First-principles data

We ran PBE0-D3(BJ)//ωB97X-D3(BJ) on the gas-phase dissociative ionization e⁻ + SbCl3(thf) → SbCl2(thf) + Cl⁺ + 2 e⁻ (thf: tetrahydrofuran) (remark: not checked against measurements) and found that its thermochemical onset at 0 K is 16.39 eV.
We ran RPBE//rev-vdW-DF2 on Al/Ru-terminated RuAl(110) with adsorbed Al(CH3)3Cl (remark: the same calculation in rev-vdW-DF2 missed its lab check; some starts fell apart, so it may be short-lived) and found that its formation energy relative to Al(s), CH4(g), HCl(g) and H2(g) is 1.23 eV.
We ran LAK with a full core hole on r²SCAN geometries on an O atom (neighbours Zn at 1.95 Å (which has 4 O), Zn at 1.96 Å (4 O), In at 2.10 Å (3 O), In at 2.51 Å (5 O); 2.86 Å from the defect) at an O vacancy (charge 0; the missing O was bonded to 1 In and 2 Zn; nearest metals In at 1.2 Å, Zn at 1.8 Å, Zn at 1.8 Å, In at 3.4 Å and Zn at 3.5 Å) in amorphous In-Zn-O with In:Zn = 1:1 (spectrum broadened by 1 eV, photon energies calibrated using the experimental ZnO peak) (remark: such values missed their lab check; a learned potential made the glass) and found that its O K-edge absorption onset at a cross section of 0.25 Mb is 531.50 eV, its O K-edge absorption centroid position in the 528–548 eV window is 538.41 eV, its E_peak (O K-edge XAS, peak 1 of 5) is 532.7 eV, its O K-edge absorption peak energy (2nd of 5 peaks) is 534.4 eV, its position of the 3rd of 5 oxygen K-edge X-ray absorption peaks is 536.9 eV and its O K-edge NEXAFS peak position (4th of 5) is 543.6 eV.
We ran GGA-PBEsol on the band of the bend of OH bonded to Ga and In (the highest in wavenumber of 4 such; one mode per cell) at the reacting site before the step O-H* + MoO2Cl2 → O-MoO2Cl* + HCl on OH-terminated amorphous InGaZnO4 (6.9 OH nm⁻²) (1.2 nm² surface cell) (remark: not checked against measurements; one small patch, and a learned potential made the glass; rough, from few k-points) and found that its infrared band strength per cell, summed over the two in-plane axes is 130 km/mol.